DFT results

compound	system	functional	remark	ΔEB(In 1s, initial state) with respect to the pristine-film In average [eV]	initial-state chemical shift of the In 1s XPS binding energy from the same atom's defect-free value [eV]
amorphous In-Ga-Zn oxide (In:Ga:Zn = 3:1:1)	In atom (bonded to 5 O; 3.64 Å from the defect) at interstitial H (charge -1; as a hydroxyl; nearest metals In at 2.7 Å, In at 2.7 Å, In at 3.0 Å, In at 3.3 Å and In at 3.5 Å)	DFT (r2SCAN)	not checked against measurements; a learned potential made the glass; it may ionize in a larger cell; metals trap two of the electrons, and in HSE06 such forms are almost never as stable as charge +1; without the cell's charged background, about 0.2 eV higher per unit of positive charge; with the core hole its sign may differ	0.20	0.00